DFT results

beta-silicon nitride, Ag interstitial, charge -2, spin 1/2, about Cs symmetry, nucleus: N with 3 Si at 1.69 to 1.83 Å, 1.83 Å from the atom with the most spin, mean of 2 alike by r²SCAN on HSE06 geometries (remark: this charge is never the stable one; in a test radical the isotropic part was over 25% off the all-electron value) -> ¹⁴N Fermi contact hyperfine constant 11.7 MHz, nitrogen-14 anisotropic hyperfine parameter (A∥ − a)/2 1.32 MHz
hydroxylated (101) face of α-cristobalite SiO2 with 4.9 OH nm⁻² present as single silanols, band of the O-H stretch of OH bonded to Hf (the highest in wavenumber of 3 such; one mode per cell) at the reacting site before the step Hf-O-H* + Zr(NMe2)4 → Hf-O-Zr(NMe2)3* + HNMe2 (earlier: HfCl4 binds at O-H and loses Cl as HCl, then H2O replaces the grafted group's Cl with OH, releasing HCl (three times)), computational cell 1.6 nm² in area by PBEsol (remark: not checked against measurements; rough, from few k-points) -> IR band intensity per simulation cell (sum over both field directions parallel to the surface) 76 km/mol
interstitial Zn in amorphous GeO2, q = 0, average of the lowest-energy sites of the cells by r2SCAN (remark: this method missed its lab check; a learned potential made the glass) -> nearest-neighbour distance from Zn 1.83 Å
reaction N2H4* → 2 NH2* on Rh(111) precovered with 1.3 hfac per nm², 1.57 nm² cell, hfac: hexafluoroacetylacetonate by rev-vdW-DF2 (remark: this method missed its lab check on clean surfaces' barriers; the clean surface's cell may differ in width) -> ETS(covered) − ETS(clean), both relative to the gas phase -0.37 eV
cubic yttrium oxide, Si incorporated on the Y sublattice, charge 0, spin 1/2, on the Y site with 6 O at a mean 2.28 Å, about C1 symmetry, nucleus: Si with 4 O at 1.66 to 1.69 Å, part of the defect, 3.77 Å from the atom with the most spin by HSE06 (remark: this charge is never the stable one) -> Voronoi spin population of the atom 0.005 electrons, s contribution to the site's PAW-sphere spin magnetisation 0.002 electrons, integrated p spin density inside the atomic PAW sphere 0.002 electrons
amorphous mixed oxide of indium, gallium and zinc in the atomic proportions 10:1:1, In atom (neighbours O at 2.07, 2.12, 2.15 and 2.16 Å; H at 1.89 Å; nearest metal In at 3.30 Å; 1.9 Å from the defect) at an O vacancy holding one H (charge -1; as H on metal; the missing O was bonded to 3 In and 1 Ga; nearest metals In at 1.8 Å, Ga at 1.9 Å, In at 2.4 Å, In at 2.8 Å and In at 3.4 Å) by LAK ΔSCF on r²SCAN geometries (remark: not checked against measurements; a learned potential made the glass; it may ionize in a larger cell; metals trap two of the electrons, and in HSE06 such forms are almost never as stable as charge +1; without the cell's charged background, about 0.2 eV higher per unit of positive charge) -> core-electron binding energy shift ΔCEBE of In 3d from the In mean in the defect-free film -0.22 eV
InSb (F-43m) with Sn on 6.25% of the In sites (9.0×10²⁰ cm⁻³), periodic array of neutral dopants, at the undoped r2SCAN+rVV10 lattice, no spin-orbit coupling by HSE06 on r²SCAN geometries (remark: not checked against measurements) -> free electrons per dopant 1, calculated undoped band-gap energy Eg0 0.315 eV
the reaction cyclo[CCCHCH(O)CH]* → CHCCCHCHO* on Ir(100) by harmonic transition-state theory on rev-vdW-DF2 (remark: this method missed its lab check on barriers) -> log10 of the forward rate coefficient in s⁻¹ at 200 °C 3.2, log10 of the forward rate coefficient in s⁻¹ at 300 °C 5.1, log10 of the forward rate coefficient in s⁻¹ at 400 °C 6.4, base-10 logarithm of the reverse reaction rate constant in s⁻¹ at 300 °C 0.3
amorphous phase of ZrSiO4, one N2 molecule, deepest energy well in a single cell, centered 2.44 Å from the closest atom of the undisturbed matrix, with a closest contact of 2.52 Å between N and O by PBE0-D3(BJ) on r²SCAN+rVV10 geometries (remark: not checked against measurements; a learned potential made the glass; bonds of the glass change) -> solution energy E_sol (gas-phase reference, negative = bound) 0.23 eV
amorphous oxide of Ga and Zn in the atomic ratio 1:5, Ga atom (bonded to 4 O at 1.81 to 1.89 Å), defect-free quenched configuration #6 by r²SCAN with semicore states (remark: such values missed their lab check; a learned potential made the glass; the sign means little, as η is near 1) -> ⁷¹Ga NMR quadrupolar coupling parameter C_Q -13.5 MHz
CoH(PF3)4* ⟶ CoH(PF3)3* + PF3* on Co/Si-terminated CoSi(100) with a N(CH3)2 areal density of 2.6 per nm², slab area 1.56 × 10⁻¹⁴ cm² per cell by rev-vdW-DF2 (remark: this method missed its lab check on clean surfaces' barriers; it may split as it lands; only an estimate, as no saddle converged) -> forward activation barrier from the adsorbed reactant 0.96 eV
H2O* → OH* + H* on Ru(0001) already carrying 2.9 × 10¹⁴ PF3/cm², slab area 1.02 × 10⁻¹⁴ cm² per cell by harmonic transition-state theory on r²SCAN+rVV10//rev-vdW-DF2 (remark: the same calculation in rev-vdW-DF2 missed its lab check on clean surfaces' barriers; any barrier to entering the layer is left out) -> log10 of the reactive uptake coefficient at 300 °C, excluding site blocking by the layer -2.5
the gas-phase protolysis Rh(Me-amd)(CO)2 + PH3 → Rh(PH2)(CO)2 + HMe-amd, HMe-amd: N,N'-dimethylacetamidine, Me-amd: N,N'-dimethylacetamidinate by ωB97X-D3(BJ) -> Rh-P bond length in the first product (bond formed by the reaction) 2.27 Å, Mayer bond order between the newly bonded Rh and P atoms in the first product 0.99, Hirshfeld atomic charge of rhodium in product 1 0.16 e, r(H–N) for the bond formed in the second product 1.00 Å, Mayer bond order between the newly bonded H and N atoms in the second product 0.97
an α-In2Se3-type monolayer of Ga2SSe2 (S-Ga-Se-Ga-Se from the bottom), the polar form is the one with its fourfold metal below, in a form that is polar, but stacked as AbBaC, on the polar form's lattice by LDA (remark: not checked against measurements; the gap closes away from the polar form, so it's sensitive to the k-mesh) -> total energy minus that of the polar structure 6.26 meV per 5-atom cell
dissociation of adsorbed CH3CH(CH3)OH into adsorbed CH3CH(CH2)OH and H on Mo(110) with 1.7 preadsorbed ethylbenzene molecules per nm², 1.75 nm² cell, PhEt: ethylbenzene by RPBE//rev-vdW-DF2 (remark: the search may have missed a lower arrangement of the layer; the clean surface's cell may differ in width) -> ETS(covered) − ETS(clean), both relative to the gas phase 0.30 eV
a single Rh adatom at an A step (with a square microfacet) of Re(0001) by PBEsol (remark: the same calculation in r2SCAN+rVV10 missed its lab check on barriers) -> migration barrier on the upper terrace, by hopping 0.573 eV, hopping activation energy along the base of the step 1.163 eV, step-down diffusion barrier via the hopping mechanism, relative to the upper-edge site 0.906 eV, Ehrlich-Schwoebel (ES) barrier, hopping mechanism, as descent saddle minus terrace saddle 0.211 eV, activation energy for step descent via the exchange mechanism, starting at the upper edge 0.778 eV, excess energy of the exchange-descent transition state over the terrace-diffusion transition state 0.084 eV